Calculated properties

Co2Sb2O5 (space group P2_1/c) by r2SCAN+U+rVV10 => cell volume per atom 14.9 Å³/atom